formula & space group & method & result \\
\hline
rock-salt BaTe & Fm-3m & the study of doping limits (r2SCAN+rVV10, against HSE06's band edges) & CBM energy minus n-type Fermi-level pinning energy -1.39 eV; p-type doping limit relative to the valence band maximum -0.41 eV; min(n-type doping limit below CBM, p-type doping limit above VBM) -1.39 eV \\
Cd$_7$CaO$_8$ & P$\bar{6}$m2, hexagonal & the study of doping limits (r2SCAN, against HSE06's band edges) & CBM energy minus n-type Fermi-level pinning energy -2.01 eV; p-type doping limit relative to the valence band maximum 0.35 eV \\